Calculated properties

At the DFT (LDA) level, TiSeS4 (P2/m) shows a median photon energy hν for optical transitions of 1.814 eV.
At the TASK level, Ga4N3P (Cm) shows a median photon energy hν for optical transitions of 7.238 eV.